Calculated properties

When the reaction O-Hf(C5H5)(NMe2)2* + HCOOH → O-Hf(C5H5)(NMe2)(O2CH)* + HNMe2 (co-reactant's ligand exchange; following O-H* + HfCp(NMe2)3 → O-Hf(C5H5)(NMe2)2* + HNMe2; the grafted Hf is bonded to one O of the surface) on hydroxylated α-cristobalite SiO2(101) with 4.9 single silanols per nm² (surface supercell of 1.63 nm²) is calculated with ωB97M-V//r2SCAN+rVV10 (remark: r2SCAN+rVV10 missed its lab check on barriers), the activation barrier (from the adsorbed state) is 0.08 eV, the transition-state energy (relative to the separated reactants) is -0.34 eV, the reverse barrier (from the adsorbed products) is 1.12 eV and the overall barrier (largest rise from any state to a later one, desorption included) is 0.66 eV.

When the reaction SiH2Cl2(g) → SiHCl2* + H* (dissociative adsorption) at the two atoms of one dimer (bare Si and bare Si) on clean Si(001)-(2×1) surface, ε_xx = ε_yy = +3.0% (surface supercell of 2.51 nm²) is calculated with r2SCAN+rVV10 (remark: this method missed its lab check on barriers), the activation barrier (from the adsorbed state) is 0.15 eV, the transition-state energy (relative to the separated reactants) is -0.29 eV, the reverse barrier is 2.16 eV and the overall barrier (largest rise from any state to a later one) is 0.15 eV.